Simulation summary

When yttrium molybdenum oxide (YMo3O6) [Ia-3] is calculated with r²SCAN+U, the largest atomic moment is 1.73 μB, the magnetisation is 0.00 T and the lead of parallel spins over the best other order is -19 meV per magnetic atom.

When RuNb2O7 [C2/m] is calculated with r²SCAN+rVV10, the largest atomic moment is 0.93 μB, the magnetisation is 0.00 T, the size of the spin polarisation at Fermi level is 0.00 % and the lead of parallel spins over the best other order is -82 meV per magnetic atom.